Computed values

We ran r2SCAN+rVV10 on an interstitial W atom in orthorhombic Sb2Se3 (remark: the guest may have taken a host atom's site) and found that its d_min(W–Se), q = +2 is 2.41 Å.